titanium germanide (TiGe), (001) thin film, thickness ≈ 9 Å, Hf substituted for the outermost Ti; HSE06; work function 3.64 eV
AgOSeY (R-3m), Cl-on-Se substitution (ClSe), site fraction 1/8; HSE06 (remark: doubtful: the moment doesn't fit the electron count, so bands are partly filled on this k-mesh); computed widest gap near the Fermi level 0.457 eV; computed gap between filled and empty levels 0.000 eV; net spin moment of the cell 0.750 μB; largest spin moment on one atom 0.077 μB
palladium thallium fluoride (PdTl2F6) (P-3m1); r²SCAN; hole mass (harmonic mean over directions) 1.582 m_e
ordered Cd0.75Zn0.25S0.25Te0.75 (Amm2), neutral Zn-on-Cd antisite defect (ZnCd) (next to 1 S and 3 Te), 32-atom supercell, referenced to the pure elements; r²SCAN; defect formation energy 0.04 eV